Calculated properties

At the DFT-r2SCAN level, open-framework Si (Si24) (space group Cmcm) (+3.38% shear strain between [010] and [001]) shows a lowest Γ-point phonon frequency excluding acoustic modes (imaginary reported as negative) of 59.00 1/cm.